[DFT (PBEsol)] B₄N₂PAs (R3m), +1.6% [112̄0] uniaxial strain: density of states N(E) averaged over approximately EF ± 0.2 eV = 0.038 states/eV per atom, strain energy = 2.032 meV per atom, σ_uniaxial (tensile > 0) = 4.571 GPa
[hybrid DFT (HSE06)] YMgAl (Imma): density of states N(E) averaged over approximately EF ± 0.2 eV = 0.552 states/eV per atom
[DFT-LDA] SrLaAg₂Ge₂ (P3̄m1): density of states N(E) averaged over approximately EF ± 0.2 eV = 0.685 states/eV per atom
[DFT (PBEsol)] ScTiCu₄GeAl (P4/mmm): density of states N(E) averaged over approximately EF ± 0.2 eV = 0.353 states/eV per atom, VRH shear modulus G = 47.69 GPa, VRH-averaged elastic modulus E = 127.8 GPa, C11 = 221.8 GPa, C12 = 58.91 GPa, C13 = 119.7 GPa
[DFT (r2SCAN)] Pt₂AuCu₃ (P4/mmm) (remark: doubtful: the average over energy may be far from the value at the Fermi level itself, and can even change the other way): density of states N(E) averaged over approximately EF ± 0.2 eV = 0.329 states/eV per atom
[r2SCAN+D3(BJ)-ATM] HfZrSe₂Te₂ (Cm), ε_biax = -1.5% in the (100) plane: density of states N(E) averaged over approximately EF ± 0.2 eV = 0.154 states/eV per atom, strain energy = 4.286 meV per atom, mean in-plane stress σ∥ (positive = tensile) = -1.608 GPa
[optB88-vdW] Ge5C3 (Cm), +2% biaxial strain in the (001) plane: density of states N(E) averaged over approximately EF ± 0.2 eV = 0.086 states/eV per atom
[WC] B2 TiCu, lattice fixed to that of TiRu: density of states N(E) averaged over approximately EF ± 0.2 eV = 0.841 states/eV per atom, average vF = 2.936 10⁵ m/s, spin polarization near EF = 2.32 %, maximum site-projected spin moment = 0.590 μ_B
[LDA (VWN)] hexagonal NbSi₂: density of states N(E) averaged over approximately EF ± 0.2 eV = 0.380 states/eV per atom
[LDA (VWN)] Y₂ZrIn₂ (Immm): density of states N(E) averaged over approximately EF ± 0.2 eV = 1.134 states/eV per atom
[DFT (r2SCAN)] LiRh₂NiC (P4/mmm), lattice fixed to that of MgRh₂NiC: density of states N(E) averaged over approximately EF ± 0.2 eV = 0.545 states/eV per atom, spin polarization near EF = -57.03 %, maximum site-projected spin moment = 0.424 μ_B
[r2SCAN+SOC] Hf4AgZnN2 (P-6m2): density of states N(E) averaged over approximately EF ± 0.2 eV = 0.404 states/eV per atom
[optB86b-vdW] HfCuZn2 (F-43m): density of states N(E) averaged over approximately EF ± 0.2 eV = 0.337 states/eV per atom, average vF = 7.042 10⁵ m/s
[MS-PBEl] Nb₄AsP₃ (Pmm2), ε_biax = -1.5% in the (001) plane: density of states N(E) averaged over approximately EF ± 0.2 eV = 0.140 states/eV per atom, strain energy = 8.800 meV per atom, mean in-plane stress σ∥ (positive = tensile) = -5.580 GPa
[revTPSS] PbGe5 (P3m1): density of states N(E) averaged over approximately EF ± 0.2 eV = 0.118 states/eV per atom
[PBEsol+SOC] YCuP₂ (I4̄m2): density of states N(E) averaged over approximately EF ± 0.2 eV = 0.276 states/eV per atom
[HSEsol] YPd₂Al₃ (P6/mmm), lattice fixed to that of YCu₂Al₃: density of states N(E) averaged over approximately EF ± 0.2 eV = 0.348 states/eV per atom
[r2SCAN+rVV10] Ru2Rh (C2/c), on the lattice of Ru2Ni: density of states N(E) averaged over approximately EF ± 0.2 eV = 0.742 states/eV per atom
[WC] PbCdSnSe3 (P3m1), on the lattice of PbCdSnS3: density of states N(E) averaged over approximately EF ± 0.2 eV = 0.029 states/eV per atom
[optB88-vdW] ZnRh₃ (I4/mmm): density of states N(E) averaged over approximately EF ± 0.2 eV = 0.764 states/eV per atom, average vF = 3.240 10⁵ m/s
[r2SCAN+rVV10] Mg₄ZrAg (P4/mmm): density of states N(E) averaged over approximately EF ± 0.2 eV = 0.497 states/eV per atom
[r2SCAN+rVV10] B33 HfNi (Cmcm): density of states N(E) averaged over approximately EF ± 0.2 eV = 0.575 states/eV per atom, average vF = 3.586 10⁵ m/s
[DFT-LDA] HfZrNi₄B₄ (Cmmm), strained +1.2% in shear between [001] and [010]: density of states N(E) averaged over approximately EF ± 0.2 eV = 0.549 states/eV per atom
[TM] WMo2 (P-1): density of states N(E) averaged over approximately EF ± 0.2 eV = 0.549 states/eV per atom
[DFT-LDA] TaMoCo₆ (P4/mmm): density of states N(E) averaged over approximately EF ± 0.2 eV = 0.919 states/eV per atom
[optB88-vdW] BaRhAs₂ (R3̄m): density of states N(E) averaged over approximately EF ± 0.2 eV = 0.519 states/eV per atom, average vF = 4.666 10⁵ m/s
[revTPSS] BaSi₂ (P6/mmm), -1% [112̄0] uniaxial strain: density of states N(E) averaged over approximately EF ± 0.2 eV = 0.569 states/eV per atom, average vF = 5.665 10⁵ m/s, strain energy = 0.341 meV per atom, σ_uniaxial (tensile > 0) = -0.524 GPa
[hybrid DFT (HSE06)] Fe₃MnB₂ (Fmm2): density of states N(E) averaged over approximately EF ± 0.2 eV = 0.317 states/eV per atom, spin polarization near EF = -22.84 %, maximum site-projected spin moment = 3.303 μ_B
[hybrid DFT (HSE06)] YTiN₂ (R3̄m), lattice fixed to that of YHfN₂: density of states N(E) averaged over approximately EF ± 0.2 eV = 0.295 states/eV per atom, average vF = 6.306 10⁵ m/s
[r2SCAN+rVV10] D022 VNi₃, ε_biax = -0.75% in the (001) plane: density of states N(E) averaged over approximately EF ± 0.2 eV = 0.625 states/eV per atom, average vF = 2.931 10⁵ m/s, strain energy = 1.405 meV per atom, mean in-plane stress σ∥ (positive = tensile) = -2.558 GPa
[DFT-LDA] Ca₂Cu₂Sn (Cmmm), lattice fixed to that of Y₂Cu₂Sn: density of states N(E) averaged over approximately EF ± 0.2 eV = 0.505 states/eV per atom
[LDA (VWN)] CaLiScIn (F4̄3m): density of states N(E) averaged over approximately EF ± 0.2 eV = 0.753 states/eV per atom, average vF = 2.908 10⁵ m/s